| Compound | System | Functional | Remark | Net spin on the atom (in its Voronoi cell) [electrons] |
|---|---|---|---|---|
| elemental silicon | interstitial tantalum (Ta_{i}), charge 0, spin 1/2, about C3v symmetry, nucleus: Si with 4 Si at 2.32 to 2.35 Å, 4.84 Å from the atom with the most spin | PBEsol on HSE06 geometries | sensitive to the k-mesh | 0.027 |